PBEsol predicts that Cd2Zn2S3Se [Pmm2] has a bulk modulus B_0 of 66 GPa. EAM (force field) predicts that cubic PdTa₃ [No. 223] has a bulk modulus B_0 of 178 GPa. PBEsol predicts that triclinic Au₂InAsS₄ [No. 1] has a bulk modulus B_0 of 17 GPa. PBEsol gives monoclinic Mg₄Cd₂SOTe₄ [No. 5] a bulk modulus B_0 of 44 GPa. PBEsol predicts that tetragonal Al₂PtIr₂FeTi₂ [No. 115] has a bulk modulus B_0 of 230 GPa. PBEsol predicts that CuPtF6 [R-3] has a bulk modulus B_0 of 38 GPa. HSE06 predicts that Mg3Hf2 [R-3m] has a bulk modulus B_0 of 59 GPa. PBEsol gives trigonal ZnCdMgSe₃ [No. 156] a bulk modulus B_0 of 53 GPa. PET-OMAD-S (machine-learned potential) gives TiPtSi [P-62m] a bulk modulus B_0 of 187 GPa. PBEsol predicts that tetragonal Ga₂SrB₂N [No. 139] has a bulk modulus B_0 of 103 GPa. PET-OMat-S (machine-learned potential) gives BeMg3Te3S [Cm] a bulk modulus B_0 of 43 GPa. PET-OMAD-S (machine-learned potential) predicts that Cd2SnPbPAs3 [P1] has a bulk modulus B_0 of 53 GPa.